Simulation summary

Compound & Symmetry & System & Method & Remark & Calculated band-gap energy [eV] & observed \\
\hline
V$_{3}$W & Fm$\bar{3}$m, no. 225 & - & r2SCAN & - & 0.00 & - \\
Cd$_{2}$SeTe & P4/nmm, no. 129 & - & PBEsol & - & 0.00 & - \\
Cs2CdTe2 & Ibam & - & PBEsol & - & 1.97 & - \\
PdTe & R3m & (11-20) surface, 22.1 Å film & r²SCAN+rVV10 & - & 0.00 & bulk PdTe (NiAs type, P63/mmc): band gap = 0 eV (a metal, no gap) \\
SrS$_{3}$ & Aea2, no. 41 & (010) face, 8.1 Å film & HISS & - & 3.05 & - \\
SrMgH$_{4}$ & Cmc2$_{1}$, no. 36 & (010) face, 13.3 Å film & HSE06 & - & 3.82 & - \\
Cu$_{2}$CrS$_{4}$ & I$\bar{4}$2m, no. 121 & two-dimensional structure, 1 layer & r²SCAN+rVV10 & - & 0.46 & - \\
TiAgAl$_{2}$ & I$\bar{4}$m2, no. 119 & - & HSE06 & - & 0.00 & - \\
Ta$_{3}$NbAs$_{4}$Se$_{4}$ & C2, no. 5 & - & HSE06 & - & 0.00 & - \\
CsKNa$_{2}$Se$_{2}$ & P2$_{1}$/m, no. 11 & - & HSE06 & - & 2.90 & - \\
Ir$_{2}$In$_{3}$ & P$\bar{3}$m1, no. 164 & (0001) face, 11.0 Å film & HSE06 & - & 0.00 & - \\
Ba$_{3}$Ag$_{2}$Sn$_{2}$ & - & (001) slab, about 8 Å thick (on the ordered crystal's own axes), with In for the outermost Sn & r2SCAN & - & 0.00 & - \\
Ca$_{4}$FeNi$_{2}$C$_{5}$ & C2/m, no. 12 & - & PBEsol+DMFT & not the ground state & 0.00 & - \\
Ce$_{2}$CuPtIn & Pmc2$_{1}$, no. 26 & - & HSE12s & - & 0.00 & - \\
SnPt$_{2}$STe$_{4}$Se & Cm, no. 8 & - & HSE06+D3(BJ) & - & 0.00 & - \\
Li4SSe & P4/mmm & (101) surface, 13.4 Å film & HSE06 & - & 4.14 & - \\
GdPtSi & - & (110) slab, about 7 Å thick & r2SCAN & - & 0.00 & - \\
La$_{2}$Rh$_{2}$In & P4/mbm, no. 127 & (100) face, 11.4 Å film & HSE06 & - & 0.00 & - \\
In$_{2}$GaPSb$_{2}$ & I$\bar{4}$m2, no. 119 & (100) face, 10.9 Å film & mBEEF & - & 0.66 & - \\
Hg5SeTe4 & I-4 & (100) surface, 20.3 Å film & LDA & - & 0.40 & - \\
Zn$_{2}$SnSe$_{4}$ & P$\bar{4}$2m, no. 111 & - & PBEsol+D3 & - & 0.53 & - \\
Hf4FeSi & P4/mcc & - & HSE12s & - & 0.00 & - \\
ScCu4P2 & R-3m & (11-20) surface, 3.9 Å film & HSEsol & - & 0.00 & - \\
Cr$_{2}$CuN & Pmmn, no. 59 & - & HSE06 & - & 0.00 & - \\
BaCaAs$_{2}$ & P$\bar{6}$m2, no. 187 & (11$\bar{2}$0) face, 14.2 Å film & rev-vdW-DF2 & - & 0.00 & - \\
Bi2O2Se & C2/c & (100) surface, 12.4 Å film & HISS+SOC & - & 2.23 & - \\
Sr$_{2}$CaGa$_{2}$Ge$_{2}$ & Immm, no. 71 & (010) face, 11.6 Å film & r2SCAN & - & 0.00 & - \\
TiNbGe & P4/nmm, no. 129 & - & vdW-DF3-opt2 & - & 0.00 & - \\
SrIn$_{2}$Bi & - & (100) slab, about 10 Å thick (on the ordered crystal's own axes), with Tl for the outermost In & LDA & - & 0.00 & - \\
PdNiPtSi2 & Pmc21 & - & HSE06 & - & 0.00 & - \\
Ta5W4Co & P4/mmm & - & HSE06 & - & 0.00 & - \\
TiTa2W8 & - & (001) film, about 14 Å thick (on the ordered crystal's own axes), with Mo for the outermost W & HSE06 & - & 0.00 & - \\